clean GaP(110), neutral Al atom on Ga's site, 1.25 nm² cell; HSE06-D3(BJ)//r²SCAN+rVV10 (remark: r2SCAN+rVV10 missed its lab check); E$_{seg}$ (layer 6 → top layer), negative if favorable 0.21 eV; E$_{seg}$ (layer 6 → layer 2), negative if favorable -0.05 eV; E(layer 3) − E(layer 6) 0.00 eV; segregation energy to the 4th atomic layer from the 6th (negative = energetically favored) 0.00 eV